DFT results

With r2SCAN with HSE06 band edges, we obtain for a vanadium-for-Sn substitution in ordered ZnSn₀.₅Si₀.₅P₂ [I4̄, no. 82] a zero-phonon energy for electron capture at a centre of charge 0 of 1.20 eV, a lattice relaxation energy for electron capture by the 0 charge state of 0.15 eV, an average vibrational quantum for electron capture by a centre of charge 0 of 37 meV, a Huang–Rhys factor (lower bound) for electron capture in the 0 charge state of 4.0, a classical energy barrier to non-radiative electron capture by the defect in charge state 0 of 1.85 eV and a luminescence peak if a centre of charge 0 captures an electron radiatively of 1.05 eV. Calculations on Oᵢ in clinopyroxene magnesium metagermanate [C2/c, no. 15] (under the most favorable growth conditions for the defect) with r2SCAN with HSE06 band edges (remark: further charges may be stable) yield a defect formation energy ΔH_D,q (q = +2, E_F = E_V) of 3.30 eV, a defect formation energy ΔH_D,q (q = +1, E_F = E_V) of 2.81 eV, a defect formation energy ΔH_D,q (q = 0, E_F = E_V) of 3.65 eV, a defect formation energy ΔH_D,q (q = -1, E_F = E_V) of 6.49 eV and a defect formation energy ΔH_D,q (q = -2, E_F = E_V) of 9.20 eV.